Computed values

ZrSSe [No. 164] | HSE06+D3(BJ) | theoretical direct gap E<sub>g</sub>,dir: 1.821 eV
half-Heusler ScPtSb, (110) plane strained biaxially by -1% | DFT-r2SCAN | theoretical direct gap E<sub>g</sub>,dir: 1.084 eV
Sr2OTe [P4/nmm] | DFT-HSE06 | theoretical direct gap E<sub>g</sub>,dir: 2.844 eV
Cu<sub>2</sub>ZnGa<sub>2</sub>Se<sub>5</sub> [No. 8] | DFT-r2SCAN | theoretical direct gap E<sub>g</sub>,dir: 0.240 eV
ScAl3C3 [P63/mmc] | r2SCAN0 | theoretical direct gap E<sub>g</sub>,dir: 3.213 eV
Na<sub>2</sub>SrSiO<sub>4</sub> [No. 121] | DD-RSH-CAM | theoretical direct gap E<sub>g</sub>,dir: 8.273 eV
CuCdInS<sub>3</sub> [No. 8] | HISS | theoretical direct gap E<sub>g</sub>,dir: 1.726 eV
Sc<sub>6</sub>GaN<sub>7</sub> [No. 139] | DFT-HSE06 | theoretical direct gap E<sub>g</sub>,dir: 1.051 eV